| Compound | Symmetry | System | Method | Formation energy [eV] |
|---|---|---|---|---|
| Ba2Mg6Ge3 | P31m | neutral Ba vacancy, 33-atom cell, from the pure elements | DFT (PBEsol) | 2.9 |